Calculated properties

InGaZnO4 (indium gallium zinc oxide) (P2/m), technetium atom occupying a gallium lattice site, Ga and Zn ordered in rows, charge +2, spin 1, about Cs symmetry, nucleus: Zn with 4 O at 1.93 to 2.05 Å, 3.29 Å from the atom with the most spin, mean of 2 alike | HSE06 | quadrupole coupling eQVzz/h of ⁶⁷Zn: 12.8 MHz | field-gradient asymmetry η: 0.68 | net spin on the atom (in its Voronoi cell): 0.004 electrons | net s spin on the atom (in its PAW sphere): 0.002 electrons | net p spin on the atom (in its PAW sphere): 0.001 electrons
B4 ZnO, complex of a vacancy on the zinc sublattice and a nitrogen atom occupying an oxygen lattice site, charge +1, spin 1, about C1 symmetry, nucleus: Zn with 3 O at 1.92 to 1.95 Å and 1 N at 2.14 Å, 2.14 Å from the atom with the most spin | HSE06 | quadrupole coupling eQVzz/h of ⁶⁷Zn: 30.2 MHz | field-gradient asymmetry η: 0.21 | net spin on the atom (in its Voronoi cell): 0.054 electrons | net s spin on the atom (in its PAW sphere): 0.009 electrons | net p spin on the atom (in its PAW sphere): 0.022 electrons | net d spin on the atom (in its PAW sphere): 0.017 electrons